Computed values

alpha-quartz GeO2 (P3221), +2% biaxial strain in the (10-10) plane, other dimensions held | DFT-PBE (remark: doubtful) | directionally averaged hole effective mass (harmonic mean): 4.687 mₑ
BeCd2ZnSe4 (Pm, no. 6), (100) biaxial strain, ε = +1.5% | PBE+D3 | directionally averaged hole effective mass (harmonic mean): 0.273 mₑ
Mg3ZnO4 (Pm-3m, no. 221), -1.5% uniaxial strain parallel to [111] | DFT-PBE (remark: doubtful) | directionally averaged hole effective mass (harmonic mean): 0.965 mₑ
Sb2SSeI2 (Pmn21, no. 31), +2.4% uniaxial strain parallel to [010] | r2SCAN+rVV10 (remark: doubtful) | directionally averaged hole effective mass (harmonic mean): 1.986 mₑ